Computed values

Sc₂SnN(112̄0) surface (No. 166), 4.9 Å thick by r2SCAN+D3(BJ) -> work function φ 2.97 eV
Ta4Ir4Al7Pb (I4/mmm), middle pair by HSE06 (remark: doubtful: it includes the strain energy of another functional's geometry) -> defect–defect interaction energy (negative if attractive) -0.117 eV
Sc₂Au₃Ag(110) surface (No. 99), 5.0 Å thick by r²SCAN -> electronic density of states near the Fermi level (within about 0.2 eV) 0.809 states/eV per atom
LaAlGe (lanthanum aluminum germanide) (No. 194) by r²SCAN -> electronic density of states near the Fermi level (within about 0.4 eV) 0.404 states/eV per atom
Ti₂Ru₃IrAl₂ (No. 123), Mo_{Ru} defect (next to 4 Al and 4 Ti), 1/12 substitution by N12 -> electronic density of states near the Fermi level (within about 0.4 eV) 0.492 states/eV per atom
V₅Cr₄ (No. 139) by r²SCAN -> average volume per atom 12.3 A^3/atom
Ta₂Co₆B(111) surface (No. 225), 16.9 Å thick by r²SCAN -> electronic density of states near the Fermi level (within about 0.2 eV) 0.459 states/eV per atom, near-EF spin polarization -48.33 %, largest local magnetic moment (spin contribution) 1.192 μ_B
In₂Ga₂P₃As (No. 38), P_{In}⁰ defect, 32-atom supercell, elemental reference states by PBEsol -> defect formation energy 2.08 eV
HfTi₂N₃ (No. 2), Hᵢ⁰ defect, 24-atom supercell, elemental reference states by r2SCAN+SOC (remark: doubtful: it includes the strain energy of another functional's geometry) -> defect formation energy 2.04 eV
BeO (beryllium oxide) (No. 176), Hᵢ⁰ defect, calculated in a cell of 36 atoms by PBEsol+SOC -> net μ_spin per cell 1 μ_B, largest local magnetic moment (spin contribution) 0.352 μ_B, max. abs. orbital moment on a single atom 0.000 μ_B
MnFe₂Ni(112̄0) surface (No. 156), 7.3 Å thick by HSE06 (remark: doubtful) -> work function φ 3.76 eV
Bi₂O₂Te (bismuth oxytelluride) (No. 139), Br_{Te} defect, 1/5 substitution by r²SCAN -> a-axis lattice constant 4.000 Å, unit cell dimension c 12.72 Å, average distance from the impurity site to the 22 nearest atoms 3.755 Å, per-atom volume change ΔV/V0 0.003 %
Sc₈C₃Se₃O (No. 166), Scᵢ⁰ defect, calculated in a cell of 30 atoms by LDA -> electronic density of states near the Fermi level (within about 0.4 eV) 0.442 states/eV per atom
Sc7In (Fm-3m), neutral In-on-Sc antisite (next to 2 In and 10 Sc), 32-atom cell by optB88-vdW -> electronic density of states near the Fermi level (within about 0.4 eV) 1.595 states/eV per atom
CaPd₄In₂, (100)-oriented film, film thickness ~12 Å, plane indexed on the ordered lattice, Mg replacing the outermost Ca atoms by HSE06 -> electronic density of states near the Fermi level (within about 0.2 eV) 0.316 states/eV per atom
pyrite-type platinum dioxide(001) surface, 9.8 Å thick by vdW-DF3-opt2 -> CBM depth below vacuum 6.66 eV
CsCdCl₂Br (No. 123), V_{Br}⁰ defect, 40-atom supercell, elemental reference states by PBEsol (remark: doubtful) -> defect formation energy 2.21 eV
YRh₂Zn₃ (No. 191), Al_{Zn} defect, 1/18 substitution by r2SCAN+SOC -> electronic density of states near the Fermi level (within about 0.4 eV) 0.571 states/eV per atom
Ba₃MnN₃ (No. 176) by r2SCAN+SOC -> electronic density of states near the Fermi level (within about 0.4 eV) 0.430 states/eV per atom, largest local magnetic moment (spin contribution) 1.219 μ_B, max. abs. orbital moment on a single atom 0.013 μ_B
CdSn₃At₈ (No. 6) by rVV10 (remark: doubtful) -> hole eff. mass (directional harmonic avg.) 0.674 m_0
SnPtO4 (Cmmm) by HSE06 -> theoretical band gap 1.44 eV
chalcopyrite zinc silicon phosphide, Mo_{Zn} defect, 1/8 substitution by PBEsol (remark: doubtful) -> theoretical widest gap in the density of states around EF 0.293 eV [experiment: undoped ZnSiP2 (chalcopyrite, I-42d): band gap 2.07 eV]
ZrBi(001) surface (No. 198), 8.6 Å thick by PBEsol -> electronic density of states near the Fermi level (within about 0.4 eV) 0.709 states/eV per atom
Ga₇P₃As₃Sb (No. 44), S_{As} defect (site 2 of 3), 1/6 substitution by r²SCAN -> theoretical widest gap in the density of states around EF 0.782 eV, theoretical energy separation between the highest filled and lowest empty states 0.000 eV